Calculated properties

formula & symmetry & method & calculated E_g [eV] \\
\hline
Sr2Os2O7 & Fd-3m, cubic & HSE06 hybrid DFT & 1.01 \\